Computed values

compound	case	method	remark	decrease in IR intensity per cell (single-line equivalent, matched by peak height) [km/mol]
α-cristobalite SiO2(101) surface with 4.9 single silanol groups per nm²	loss peak (mostly the O-H stretch of weakly hydrogen-bonded OH bonded to Si; the higher in wavenumber of 2 such) in the infrared difference spectrum (after less before, reacting groups only, field normal to the surface, 20 cm-1 line width) of the step O-H* + HfCp2Cl2 → O-Hf(C5H5)2Cl* + HCl, cell area 1.6 nm²	r2SCAN+rVV10	not checked against measurements; the product may have lower forms	10